Computed values

According to PBEsol + Landauer transport, Cl at the Σ27 (115)[1-10] symmetric tilt grain boundary in fcc Cu (substituting for Cu, 3.01 solute atoms per nm²) (remark: the same calculation in r2SCAN missed its lab check on pure metals' clean boundaries; may depend on the cell's size; the solute changed the boundary's structure; may not be converged) has a RA_doped − RA_clean of 0.284 fΩ m², an ASR (area-specific resistance) of 0.405 fΩ m², a mean electron reflection probability of 31.5 % and a ballistic Landauer conductance per unit area of 0.7762 ×10¹⁵ S/m².
According to PBEsol + SOC + Landauer transport, oxygen interstitial at the Σ75 asymmetric grain boundary (3 -4 0)/(2 -11 10) in face-centered cubic iridium, misorientation angle 52.2° (site no. 1 of 132 in order of increasing energy from a machine-learning potential, 0.9 solutes per nm²) (remark: the same calculation in r2SCAN missed its lab check on pure metals' clean boundaries) has a RA_doped − RA_clean of 0.024 fΩ m², an ASR (area-specific resistance) of 0.635 fΩ m², an average electron reflection coefficient, incident from the (3 -4 0) grain of 55.4 %, an average electron reflection coefficient, incident from the (2 -11 10) grain of 54.9 % and a ballistic Landauer conductance per unit area of 0.8678 ×10¹⁵ S/m².
According to r²SCAN + Landauer transport, substitutional W on the Ni site of the Σ9(221)[1-10] symmetric tilt grain boundary in CsCl-type NiAl (solute coverage 4.06 atoms/nm²) (remark: this method missed its lab check on pure metals' clean boundaries; a lower structure may exist; may not be converged) has a RA_doped − RA_clean of 0.26 fΩ m², an ASR (area-specific resistance) of 1.37 fΩ m², a mean electron reflection probability of 59.2 % and a ballistic Landauer conductance per unit area of 0.4315 ×10¹⁵ S/m².
According to PBEsol + Landauer transport, the magnesium-containing Σ = 13 (431)[-111] symmetrical tilt boundary in body-centred cubic Mo (sitting substitutionally on Mo positions, solute excess counted as 0.99 solute atoms per nm²) (remark: the same calculation in r2SCAN missed its lab check on pure metals' clean boundaries; may not be converged) has a RA_doped − RA_clean of 0.030 fΩ m², an ASR (area-specific resistance) of 0.800 fΩ m², a mean electron reflection probability of 49.6 % and a ballistic Landauer conductance per unit area of 0.6195 ×10¹⁵ S/m².
At the PBEsol + Landauer transport level, S at the (10-13)[1-210] symmetric tilt grain boundary in hcp Ru (sitting substitutionally on Ru positions, solute excess counted as 1.5 solute atoms per nm²) (remark: the same calculation in r2SCAN missed its lab check on pure metals' clean boundaries; may not be converged) shows a RA_doped − RA_clean of 0.079 fΩ m², an ASR (area-specific resistance) of 0.399 fΩ m², a mean electron reflection probability of 41.2 % and a ballistic Landauer conductance per unit area of 1.031 ×10¹⁵ S/m².
According to LAK + Landauer transport, Mo substituting for Al at the Σ3 (111)[1-10] symmetric tilt grain boundary in CsCl-type RuAl (solute coverage 3.24 atoms/nm²) (remark: the same calculation in r2SCAN missed its lab check on pure metals' clean boundaries; the solute hardly binds there; the solute's site lies off the boundary plane; the functionals differ widely on the added resistance; may not be converged) has a RA_doped − RA_clean of 0.1 fΩ m², an ASR (area-specific resistance) of 1.63 fΩ m², a mean electron reflection probability of 69.3 % and a ballistic Landauer conductance per unit area of 0.4260 ×10¹⁵ S/m².
At the PBEsol + Landauer transport level, Co at the Σ9 symmetric tilt GB in fcc Rh with boundary plane (221) and tilt axis [1-10] (sitting substitutionally on Rh positions, solute excess counted as 4.62 solute atoms per nm²) (remark: the same calculation in r2SCAN missed its lab check on pure metals' clean boundaries; the functionals differ widely on the added resistance; what a magnetic solute adds depends strongly on the functional; may not be converged) shows a RA_doped − RA_clean of 0.020 fΩ m², an ASR (area-specific resistance) of 0.427 fΩ m², a mean electron reflection probability of 48.9 % and a ballistic Landauer conductance per unit area of 1.145 ×10¹⁵ S/m².
At the LAK + Landauer transport level, (111)-twinned MnP-type NiSi with Ni replaced by P at the twin boundary (solute coverage 2.63 atoms/nm²) (remark: the same calculation in r2SCAN missed its lab check on pure metals' clean boundaries; may not be converged) shows a RA_doped − RA_clean of 0.050 fΩ m², an ASR (area-specific resistance) of 1.68 fΩ m², a mean electron reflection probability of 50.5 % and a ballistic Landauer conductance per unit area of 0.3007 ×10¹⁵ S/m².
At the r²SCAN + Landauer transport level, S at the Σ = 5 (210)[001] symmetric tilt grain boundary in bcc W (sitting substitutionally on W positions, solute excess counted as 1.11 solute atoms per nm²) (remark: this method missed its lab check on pure metals' clean boundaries; may not be converged) shows a RA_doped − RA_clean of 0 fΩ m², an ASR (area-specific resistance) of 1.41 fΩ m², a mean electron reflection probability of 54.6 % and a ballistic Landauer conductance per unit area of 0.3867 ×10¹⁵ S/m².